HSE06 hybrid DFT predicts that silicon incorporated on the hafnium sublattice complexed with zirconium incorporated on the hafnium sublattice (SiHf–ZrHf) in orthorhombic HfO₂ (hafnia) in Pca2₁ (charge +1, spin 1/2, about C1 symmetry, nucleus: Hf with 7 O at 2.10 to 2.24 Å, 3.62 Å from the atom with the most spin) (remark: the electron may be partly the host's own) has a spin density integrated over the atom's Voronoi cell of -0.001 electrons and a d contribution to the site's PAW-sphere spin magnetisation of -0.001 electrons.
DD-r2SCAN gives nitrogen incorporated on the oxygen sublattice (NO) in rutile stannic oxide (spin-polarized, total moment 2 μB at charge state +3 and 1 μB at charge state +2) (remark: it has rearranged away from the named sites; one charge is never the lowest (negative U); such barriers missed their lab check, and real ones can be far lower) a Marcus activation energy for electron capture by the defect in charge state +3 of 0.17 eV, an Eb,p (classical, CC diagram, q = +2 before capture) of 0.01 eV and an Eb (Marcus), hole capture, q = +2 of 0.02 eV.
HSE06 on r2SCAN geometries predicts that a Ga atom (neighbours O at 1.82, 1.86, 1.91 and 1.94 Å; nearest metal Ga at 3.03 Å; 3.27 Å from the defect) at interstitial H (charge +1; as a hydroxyl; nearest metals Ga at 2.4 Å, Ga at 2.4 Å, Ga at 2.8 Å, Zn at 2.9 Å and Ga at 3.0 Å) in amorphous In-Ga-Zn oxide (In:Ga:Zn = 1:4:1) (remark: such values missed their lab check; a learned potential made the glass) has a ⁷¹Ga C_Q of 19.4 MHz and an EFG tensor asymmetry of 0.22.
LAK on r2SCAN geometries gives an O atom (bonded to 4 Zn; 3.57 Å from the defect) at an O vacancy (charge 0; the missing O was bonded to 5 Zn; nearest metals Zn at 1.9 Å, Zn at 2.0 Å, Zn at 2.1 Å, Zn at 2.4 Å and Zn at 2.6 Å) in amorphous GaZnO_x (Ga/Zn = 1/5) (remark: such values missed their lab check; a learned potential made the glass) a ¹⁷O C_Q of 2.88 MHz.
r2SCAN meta-GGA gives molybdenum grain-boundary diffusion along the CSL Σ5 (310)[001] symmetric tilt boundary in face-centred cubic rhodium (remark: this method missed its lab check) an E_seg relative to the most stable bulk Rh site (negative = bound) of -0.20 eV.
r2SCAN meta-GGA gives an extra Mo atom in amorphous Ti37Al27C36 (relaxed from the largest voids, mean over sites) (remark: not checked against measurements; a learned potential made the glass; an estimate, as the glass settled further at some sites) a formation energy in the Mo-rich limit (bulk Mo reference) of 0.39 eV.
TASK on r2SCAN+rVV10 geometries gives a shorted capacitor of polar (Pca21) HfO2 (001) between Mo(110) electrodes (8 cation planes thick, bcc Mo strained to fit the film, abrupt single-domain model, polarization counted from cubic fluorite, with 1/2 O added for each outermost cation at its top interface, polarized toward the top interface) (remark: not checked against measurements) a Δ(E_CBM − EF) at the top interface relative to the stoichiometric termination of -0.78 eV.
binary-encounter-Bethe (BEB) theory on Hartree-Fock orbitals with an ωB97M-V threshold predicts that gaseous Co(CO)(NO)(py) (name: carbonyl(nitrosyl)(pyridine)cobalt) (remark: not checked against measurements; its ionization threshold is unsure; spin-contaminated) has an electron-impact total ionization cross section (TICS) at 50 eV of 16.7 Å², an electron-impact total ionization cross section (TICS) at 70 eV of 18.6 Å², an electron-impact total ionization cross section (TICS) at 100 eV of 19.0 Å², an electron-impact total ionization cross section (TICS) at 200 eV of 16.4 Å², an electron-impact total ionization cross section (TICS) at 500 eV of 10.4 Å² and an electron-impact total ionization cross section (TICS) at 1000 eV of 6.50 Å².
ωB97M-V//ωB97X-D3(BJ) predicts that the gas-phase silylation reaction SiBr₄ + Si₂Cl₆ → SiBr₃SiCl₃ + SiBrCl₃ has a κ_Eckart (highest TS, 100 °C) of 1, a κ_Eckart (highest TS, 200 °C) of 1, a κ_Eckart (highest TS, 300 °C) of 1 and a κ_Eckart (highest TS, 400 °C) of 1.
r2SCAN+rVV10 gives a short-circuited stack of SrO-terminated SrRuO₃(001) bottom electrode, tetragonal P4mm PbTiO₃ (001) film and Ir(001) top electrode (17 cation planes thick, ending in TiO2, cubic perovskite SrRuO3 and fcc Ir strained to fit the film, abrupt single-domain model, polarized away from the top interface, reached by spontaneous reversal from the opposite polarity, at the interface that the polarization points away from) (remark: not checked against measurements; the film reconstructed here) a vertical distance between the outermost film cations and the electrode's surface plane of 2.27 Å, a buckling of the first electrode layer of 0.00 Å, a net charge of the nearer electrode half by Bader partitioning, normalised to interface area of 1.75 e/nm², an average net Bader charge of the outermost O in the film of -1.11 e and a signed distance from the film's outermost cation plane to its outermost oxygen atom (outward positive) of 0.23 Å.
HSE06 at r2SCAN's lattice predicts that P on In's site next to Se on P's site in zinc-blende InP in F-43m (charge +1, C3v symmetry, local vibrational mode: the 2nd highest of 5) (remark: may lie within the host's longitudinal optical band) has a harmonic vibrational frequency (64-site supercell, single k-point) of 370 cm⁻¹.
r2SCAN meta-GGA predicts that an O atom (bonded to 3 In and 1 Zn; 3.55 Å from the defect) at an O vacancy holding one H (charge -1; as H on metal; the missing O was bonded to 1 In and 3 Zn; nearest metals Zn at 2.2 Å, Zn at 2.2 Å, Zn at 2.2 Å, In at 2.3 Å and Zn at 2.7 Å) in amorphous InZnO_x (In/Zn = 1/1) (remark: not checked against measurements; a learned potential made the glass; it may ionize in a larger cell; metals trap two of the electrons, and in HSE06 such forms are almost never as stable as charge +1; without the cell's charged background, about 0.2 eV higher per unit of positive charge; with the core hole its sign may differ) has an initial-state O 1s binding energy relative to the average for oxygen in the defect-free film of -0.01 eV and an O 1s binding energy shift without final-state effects, relative to the same atom in the absence of the defect of -0.05 eV.